Computed values

PBE run on TiBiLa₂O₆ (titanium bismuth lanthanum oxide) (R3) finished: effective mass of electrons = 4.63 mₑ
r2SCAN run on Al₃As₂Sb (I-4m2) (remark: doubtful) finished: effective mass of electrons = 0.35 mₑ
PBEsol run on Sr₂Pb₂ZrSnTi₂O₁₂ (I4mm), under biaxial strain of -3% in the (110) plane (remark: doubtful) finished: effective mass of electrons = 0.70 mₑ
r2SCAN run on ordered Mg₀.₄Zn₀.₆O (Cm), under biaxial strain of -0.5% in the (001) plane finished: effective mass of electrons = 0.28 mₑ